IrMnTaTi [F-43m, no. 216] was studied in DFT-PBEsol, where its net magnetization equals 0.0 μB per atom.
Ag5Sr [F-43m, no. 216] was studied in HISS+SOC, where its calculated band gap equals 0.0 eV.
Within DFT-PBEsol, CuCaP [P6_3/mmc, no. 194] is found to have a ΔE_f of -0.9 eV/atom.
Within PBEsol+DMFT, PdCu2 [Fd-3m] is found to have a largest paramagnetic-state d-shell local moment at long times of 0.015 μB, a largest instantaneous d-shell magnetic moment of 0.601 μB and a quasiparticle mass enhancement 1/Z of 1.015.